{"formula": "cubic yttrium(III) oxide", "case": "(Oᵢ + Oᵢ) complex, charge +1, spin 1/2, about C1 symmetry, nucleus: O with 1 O at 1.32 Å and 3 Y at 2.33 to 2.64 Å, 1.32 Å from the atom with the most spin", "xc": "r2SCAN on HSE06 geometries", "remark": "in a test radical the isotropic part was over 25% off the all-electron value", "¹⁷O Fermi contact term [MHz]": -44.0, "anisotropic ¹⁷O hyperfine coupling constant b (A∥ = a + 2b) [MHz]": -61.3}
{"formula": "hafnium zirconate (HfZrO₄)", "sg": "Pc, monoclinic", "case": "Ta_Hf, polar orthorhombic phase, Hf and Zr in alternate (001) planes, charge -1, spin 1, about C1 symmetry, nucleus: O with 2 Zr at 2.12 to 2.25 Å, 1 Hf at 2.16 Å and 1 Ta at 2.17 Å, 2.17 Å from the atom with the most spin", "xc": "DD-PBE0 on HSE06 geometries", "¹⁷O Fermi contact term [MHz]": 0.37, "anisotropic ¹⁷O hyperfine coupling constant b (A∥ = a + 2b) [MHz]": 2.19, "CQ(¹⁷O) [MHz]": -1.69, "spin density integrated over the atom's Voronoi cell [electrons]": 0.078}
{"formula": "monoclinic HfO2", "sg": "P21/c", "case": "Mg on Hf's site next to interstitial Cu, charge 0, spin 1/2, about C1 symmetry, nucleus: O with 1 Cu at 1.93 Å and 3 Hf at 2.12 to 2.19 Å, 1.93 Å from the atom with the most spin", "xc": "hybrid DFT (HSE06)", "¹⁷O Fermi contact term [MHz]": -30.4, "anisotropic ¹⁷O hyperfine coupling constant b (A∥ = a + 2b) [MHz]": -14.5, "CQ(¹⁷O) [MHz]": -2.63, "η_EFG": 0.61, "spin density integrated over the atom's Voronoi cell [electrons]": 0.077, "integrated s spin density inside the atomic PAW sphere [electrons]": 0.004}
{"formula": "monoclinic zirconium oxide", "sg": "P2₁/c, monoclinic", "case": "Ga_Zr, charge +1, spin 1, about C1 symmetry, nucleus: O with 2 Zr at 2.06 to 2.11 Å and 1 O at 2.32 Å, 3.04 Å from the atom with the most spin", "xc": "r2SCAN on HSE06 geometries", "remark": "a lower, rearranged state exists; in a test radical the isotropic part was over 25% off the all-electron value", "¹⁷O Fermi contact term [MHz]": -40.4, "anisotropic ¹⁷O hyperfine coupling constant b (A∥ = a + 2b) [MHz]": -49.5}
{"formula": "MgO", "sg": "Fm-3m", "case": "Ti on Mg's site next to a vacancy of O, charge -1, spin 3/2, about C4v symmetry, nucleus: O with 5 Mg at 2.07 to 2.09 Å and 1 Ti at 2.36 Å, 2.36 Å from the atom with the most spin", "xc": "PBEsol on HSE06 geometries", "remark": "not a gapped ground state in this method", "¹⁷O Fermi contact term [MHz]": -0.03, "anisotropic ¹⁷O hyperfine coupling constant b (A∥ = a + 2b) [MHz]": 0.24, "CQ(¹⁷O) [MHz]": -0.34, "spin density integrated over the atom's Voronoi cell [electrons]": 0.023}
{"formula": "alpha-aluminium oxide", "sg": "R3̄c, rhombohedral", "case": "(Zn_Al + Zn_Al) complex, charge +1, spin 3/2, about C1 symmetry, nucleus: O with 3 Al at 1.89 to 1.98 Å and 1 Zn at 2.09 Å, 2.57 Å from the atom with the most spin", "xc": "hybrid DFT (HSE06)", "remark": "the ground state is unsure", "¹⁷O Fermi contact term [MHz]": -10.7, "anisotropic ¹⁷O hyperfine coupling constant b (A∥ = a + 2b) [MHz]": -16.7, "CQ(¹⁷O) [MHz]": -5.33, "η_EFG": 0.51, "spin density integrated over the atom's Voronoi cell [electrons]": 0.304, "integrated s spin density inside the atomic PAW sphere [electrons]": 0.006}
{"formula": "alpha-quartz SiO2", "sg": "P3221", "case": "Ge on Si's site next to interstitial Cu, charge 0, spin 1/2, about C1 symmetry, nucleus: O with 1 Si at 1.60 Å and 1 Ge at 1.77 Å, 3.44 Å from the atom with the most spin", "xc": "DD-PBE0 on HSE06 geometries", "remark": "this charge is never the stable one", "¹⁷O Fermi contact term [MHz]": -26.7, "anisotropic ¹⁷O hyperfine coupling constant b (A∥ = a + 2b) [MHz]": -6.82, "CQ(¹⁷O) [MHz]": -6.09, "spin density integrated over the atom's Voronoi cell [electrons]": 0.038}
{"formula": "beta-gallia", "sg": "C2/m, monoclinic", "case": "(Ca_Ga + Cl_O) complex, charge +1, spin 1/2, on the O site with 3 Ga at a mean 1.91 Å and the Ga site with 6 O at a mean 2.00 Å, about C1 symmetry, nucleus: O with 2 Ga at 1.91 to 2.07 Å and 1 Ca at 2.36 Å, with the most spin", "xc": "r2SCAN on HSE06 geometries", "remark": "in a test radical the isotropic part was over 25% off the all-electron value", "¹⁷O Fermi contact term [MHz]": -91.2, "anisotropic ¹⁷O hyperfine coupling constant b (A∥ = a + 2b) [MHz]": -111}
{"formula": "rutile TiO2", "sg": "P42/mnm", "case": "Ir on Ti's site, charge +2, spin 3/2, about D2h symmetry, nucleus: O with 3 Ti at 1.93 to 2.00 Å, 4.56 Å from the atom with the most spin, mean of 8 alike", "xc": "PBEsol on HSE06 geometries", "¹⁷O Fermi contact term [MHz]": -0.18, "anisotropic ¹⁷O hyperfine coupling constant b (A∥ = a + 2b) [MHz]": -0.49, "spin density integrated over the atom's Voronoi cell [electrons]": 0.008}
{"formula": "A-lanthanum(III) oxide", "case": "(Y_La + Oᵢ) complex, charge -1, spin 1/2, about Cs symmetry, nucleus: O with 4 La at 2.28 to 2.44 Å and 1 O at 2.51 Å, 2.51 Å from the atom with the most spin", "xc": "PBEsol on HSE06 geometries", "remark": "this charge is never the stable one", "¹⁷O Fermi contact term [MHz]": -5.57, "anisotropic ¹⁷O hyperfine coupling constant b (A∥ = a + 2b) [MHz]": -5.99, "CQ(¹⁷O) [MHz]": 0.77, "spin density integrated over the atom's Voronoi cell [electrons]": 0.036}
{"formula": "bixbyite indium sesquioxide", "sg": "Ia3̄, cubic", "case": "Se_O, charge +1, spin 1/2, about C1 symmetry, nucleus: O with 4 In at 2.17 to 2.26 Å, 3.31 Å from the atom with the most spin", "xc": "PBEsol on HSE06 geometries", "remark": "this charge is never the stable one", "¹⁷O Fermi contact term [MHz]": -14.6, "anisotropic ¹⁷O hyperfine coupling constant b (A∥ = a + 2b) [MHz]": -6.55, "CQ(¹⁷O) [MHz]": 2.14, "spin density integrated over the atom's Voronoi cell [electrons]": 0.043}